DFT results

When YAlO$_3$ in Imma (external pressure of 2 GPa) is calculated with DFT-PBE (remark: doubtful: it includes the strain energy of another functional's geometry), the enthalpy with the R-3c phase taken as zero is -1.88 meV/atom.

We ran PET-OMAD-S (machine-learned potential) on LiNbS$_3$ in Cc (external pressure of 16 GPa) and found that its enthalpy with the R-3c phase taken as zero is -143.3 meV/atom.

When CuBiS$_3$ in R3c (external pressure of 6 GPa) is calculated with rev-vdW-DF2, the enthalpy with the R-3c phase taken as zero is -211.4 meV/atom.

When LiNbO$_3$ in R3c (external pressure of 12 GPa) is calculated with DFT-PBE (remark: doubtful: it includes the strain energy of another functional's geometry), the enthalpy with the R-3c phase taken as zero is -38.86 meV/atom.